Compound & Symmetry & Case & Functional & Remark & Result \\
\hline
interstitial C near the interface of SiO2 on the polar faces of 4H-SiC & - & 0.6 Å into the amorphous SiO2 from interface 2, the C face, (000-1), of 4H-SiC against SiO2, bonded to 1 C + 2 O at charge +2, bonded to 1 C + 1 H + 1 O + 1 Si at charge -2 & hybrid DFT (HSE06) & one site in one model; one charge is only metastable; includes a wider rearrangement of the stack; this method missed its lab check & vertical (-1 → 0) level relative to the valence band maximum of 4H-SiC 2.78 eV; reorganization energy in the final charge state, q = -1 → 0 0.82 eV; mass-weighted displacement ΔQ between charge states 0 and -1 2.5 amu^½ Å \\
the reaction CH3C(CH)CH* → CH3CCH* + CH* on Al/Ni-terminated NiAl(110) & - & - & harmonic transition-state theory on optB88-vdW//rev-vdW-DF2 & the same calculation in rev-vdW-DF2 missed its lab check on barriers & log10 k$_{fwd}$ (s⁻¹) at 200 °C 1.7; log10 k$_{fwd}$ (s⁻¹) at 300 °C 3.6; log10 k$_{fwd}$ (s⁻¹) at 400 °C 5.0; base-10 logarithm of the per-site reverse rate constant in s⁻¹ at 300 °C and unit coverages 4.2 \\
pristine molybdenum (110) substrate & - & C atom (bonded to H and 2 C, and to Mo of the surface; one of 2 alike) of intact adsorbed HfCp2Me2, at a coverage of 0.89/nm² & r²SCAN ΔSCF on r²SCAN+rVV10 geometries & not checked against measurements; partly dissociated, with a bond stretched by over 18%; at best metastable, as a reacted form is lower & core-level C 1s binding-energy shift (relative to C bonded to H, 2 C and Hf in gaseous HfCp2Me2, after adding the adsorbate-free surface's work function) -1.47 eV; initial-state part of the C 1s shift (relative to C bonded to H, 2 C and Hf in gaseous HfCp2Me2, after adding the adsorbate-free surface's work function) 1.07 eV; final-state (screening) part of the C 1s shift (relative to C bonded to H, 2 C and Hf in gaseous HfCp2Me2, after adding the adsorbate-free surface's work function) -2.54 eV \\
monoclinic HfO2 & P21/c & interstitial B, charge -1, atom: O with 1 B at 1.41 Å and 3 Hf at 2.12 to 2.27 Å, 1.4 Å from the defect & HSE06 ΔSCF on r²SCAN geometries & such values missed their lab check & O 1s core-level shift relative to the same site in the perfect crystal 1.56 eV; O 1s BE shift referenced to the mean over O sites in the pristine host 1.30 eV \\
amorphous Al$_2$SiO$_5$ network & - & reaction Al-O + HF → Al-F + H-O of one molecule with one Al-O bond, r(Al–O) = 1.72 Å, θ(Al–O–Si) = 121°, one bond selected for low E$_{TS}$, attacked Al CN = 4 (O), leaving O CN = 1 (Si) + 1 (Al) & r²SCAN+rVV10 & not checked against measurements; a learned potential made the glass; the search is unsure in glasses with a metal & pre-reaction complex (PRC) formation energy from the free gas molecule and the empty glass host -0.62 eV \\
layered hexagonal (held flat) Al0.83Sc0.17N with Y on 16.7% of the cation sites & - & stress-free, one quasi-random Al32Sc8Y8N48 cell & r²SCAN+rVV10 & not checked against measurements & total energy difference with respect to the wurtzite phase 149.5 meV per formula unit \\
gaseous In(dmp) & - & dmp: 3-dimethylaminopropyl & ωB97M-V//PBE0-D3(BJ) & - & ground-state multiplicity 1 \\
gas-phase dissociative electron attachment e⁻ + ZnEt(nPr) → ZnEt⁻ + nPr & - & - & CCSD(T)//ωB97X-D3(BJ) & not checked against measurements & minimum energy thermochemically required for the reaction at 0 K 2.17 eV \\
aqueous reaction with reactants SiF(OSiH$_3$)$_3$ and NH$_3$ and products SiF(NH$_2$)(OSiH$_3$)$_2$ and SiH$_3$(OH) & - & 1 M undissociated species in pure water, implicit solvent only & PBE0-D3(BJ)/SMD//B3LYP-D4 & checked against only a few measurements & change in Gibbs energy on reaction at 25 °C 41.8 kJ/mol \\
gaseous GaCl(OH) & - & name: chloro(hydroxo)gallium & PBE0-D3(BJ)//ωB97X-D3(BJ) & not checked against measurements & IE_v 9.09 eV; adiabatic IE 8.00 eV; E(neutral) − E(anion) with both at the neutral equilibrium geometry 1.91 eV; electron affinity E(optimized neutral) − E(optimized anion) 2.57 eV; E(neutral) − E(anion) at the anion's equilibrium geometry 3.21 eV \\
gas-phase reaction SiF3(NEt2) → SiF3 + NEt2 & - & - & ωB97M-V//PBE0-D3(BJ) & not checked against measurements & bond strength as the dissociation enthalpy at T = 298 K 442.8 kJ/mol; ΔG$_r$ at 298 K and 1 bar 389 kJ/mol; ΔG$_r$ at 500 K and 1 bar 351 kJ/mol; ΔG$_r$ at 700 K and 1 bar 314 kJ/mol \\
freestanding Hf$_{0.5}$Zr$_{0.5}$O$_2$ membrane with (110) faces and 8 cation layers, derived from the monoclinic P21/c polymorph & - & alternating Hf/Zr planes, (2×1) surface cell, no adsorbates & one-shot HSE06 on r²SCAN+rVV10 orbitals and geometries & not checked against measurements & γ$_{surf}$ (mean of both faces) 1.44 J/m2; ΔE$_{tot}$ w.r.t. the bulk P21/c phase 429.9 meV per cation; polymorph energy of the bulk from which the slab was cut, measured from the monoclinic (P21/c) bulk 0.1 meV per cation \\
low-density non-crystalline InGaZnO$_4$ (mass density 5.53 g/cm³) & - & Zn atom (bonded to 4 O; 3.56 Å from the defect) at an O vacancy holding one H (charge -1; as H on metal; the missing O was bonded to 2 In, 1 Ga and 1 Zn; nearest metals Zn at 1.9 Å, Ga at 2.0 Å, In at 2.6 Å, In at 2.8 Å and Ga at 3.2 Å) & DFT (r2SCAN) & not checked against measurements; a learned potential made the glass; metals trap two of the electrons, and in HSE06 such forms are almost never as stable as charge +1; without the cell's charged background, about 0.2 eV higher per unit of positive charge; with the core hole its sign may differ & initial-state Zn 1s core-level binding energy shift relative to the Zn average in the defect-free film 0.03 eV; initial-state Zn 1s core-level binding energy shift relative to the same atom in the defect-free structure 0.05 eV \\
bare TiN(100) & - & reaction [C2H3O2]* + TiCl4 → Cl* + [C2H3O2]TiCl3* at a full inhibitor layer of acetic acid (bound by AcOH → C2H3O2* + ½ H2; 5.6 per nm²), 1.78 nm² cell & r²SCAN+rVV10 & not checked against measurements & ΔE, separated reactants → adsorbed products -0.40 eV \\
the reaction 2 Ni(CH2CHCH2)2(g) + 4 SiHCl3(g) → Ni2Si(s) + 3 SiCl4(g) + 4 CH3CHCH2(g) & - & - & CCSD(T) with measured sublimation enthalpies and rev-vdW-DF2's formation energy of the solid & - & enthalpy of reaction at 298 K -4.55 eV \\
C$_2$H$_4$/Rh(211) & - & periodic surface cell of 1.07 square nanometres & RPBE//rev-vdW-DF2 & - & mean energy of adsorption per adsorbed species at 0.9 nm⁻² (more negative = stronger binding, zero = unbound) -0.93 eV; mean energy of adsorption per adsorbed species at 1.9 nm⁻² (more negative = stronger binding, zero = unbound) -0.89 eV; mean energy of adsorption per adsorbed species at 2.8 nm⁻² (more negative = stronger binding, zero = unbound) -0.88 eV; mean energy of adsorption per adsorbed species at 3.7 nm⁻² (more negative = stronger binding, zero = unbound) -0.67 eV; mean energy of adsorption per adsorbed species at 4.7 nm⁻² (more negative = stronger binding, zero = unbound) -0.52 eV; mean energy of adsorption per adsorbed species at 5.6 nm⁻² (more negative = stronger binding, zero = unbound) -0.38 eV \\
L12 Al3Sc(111) / 1 atomic plane of rock-salt TiN(001) / L12 Al3Sc(111) junction & - & bottom → top, 3:10:3 in-plane cells, strain ε$_{max}$ = 2.3%, 0° between close-packed rows, aligned leads & DFT (PBEsol) & the same calculation in r2SCAN missed its lab check; an idealized interface & W$_{adh}$ of the upper Al$_3$Sc on TiN 1.81 J/m2 \\
gaseous MoOCl(OH)⁻ & - & doublet, anion of: chloro(hydroxo)oxomolybdenum & B2GP-PLYP-D3(BJ)//ωB97X-D3(BJ) & - & ΔE$_{elec}$ (quartet − doublet) 0.43 eV \\
dissociation of an isolated H$_2$S molecule into SH and H⁻ upon capture of a free electron & - & - & PBE0-D3(BJ)//ωB97X-D3(BJ) & not checked against measurements & minimum energy thermochemically required for the reaction at 0 K 3.17 eV \\
amorphous In-Ga-Zn oxide (In:Ga:Zn = 3:1:2) & - & O atom (bonded to 1 In and 3 Zn at 1.94 to 2.08 Å), defect-free, quenched sample 2 & LAK on r²SCAN geometries & such values missed their lab check; a learned potential made the glass & nuclear quadrupole coupling constant C_Q of ¹⁷O 2.82 MHz \\
N on O's site in amorphous In-Ga-Zn oxide (In:Ga:Zn = 1:1:2) & - & mean over sites & HSE06 (relaxed in HSE06) & a learned potential made the glass; not checked against measurements, and a related check on crystals missed; the RPA puts such levels lower in energy & E$_{CBM}$ - E(+1/-1) 1.07 eV \\
C$_2$H$_3$O$_2$S⁻ = C$_2$H$_2$O$_2$S²⁻ + H⁺ in water & - & ligand, in any protonation state: thioglycolate & r²SCAN-D4/SMD//B3LYP-D4 with 12 explicit outer waters & the method's mean absolute error on like measurements is 2.0 log units & acidity constant pK_a at 25 °C 6.0 \\
isolated neutral V–Pd diatomic system & - & best candidate found for the electronic ground state & scalar-relativistic r²SCAN & - & energy difference ΔE between the second-lowest and lowest electronic configurations found at a separation of 0.45 Å 0.46 eV; energy difference ΔE between the second-lowest and lowest electronic configurations found at a separation of 0.5 Å 0.21 eV; energy difference ΔE between the second-lowest and lowest electronic configurations found at a separation of 0.6 Å 0.54 eV; energy difference ΔE between the second-lowest and lowest electronic configurations found at a separation of 0.7 Å 0.46 eV; energy difference ΔE between the second-lowest and lowest electronic configurations found at a separation of 0.8 Å 0.78 eV; energy difference ΔE between the second-lowest and lowest electronic configurations found at a separation of 0.9 Å 0.58 eV \\
gaseous Ir(NMe2)⁻ & - & doublet, anion of: (dimethylamido)iridium & ωB97M-V//ωB97X-D3(BJ) & - & ΔE$_{elec}$ (quartet − doublet) 0.18 eV \\